First-principles data

tetragonal Ag6SrP2 (P4/mmm, No. 123) | r2SCAN | electronic density of states at the Fermi level N(E_F): 0.32 per eV per atom